{"formula": "monoclinic (P21/c) HfO2:Ce, 6.25% cation substitution, dopants in successive adjacent cation planes perpendicular to the polar phase's c direction", "case": "σ = 0, Hf30Ce2O64 supercell", "xc": "DFT (r2SCAN)", "smallest of the three pseudocubic lattice parameters [Å]": 5.143, "median of the three pseudocubic lattice parameters [Å]": 5.204, "longest edge of the pseudocubic cell [Å]": 5.325}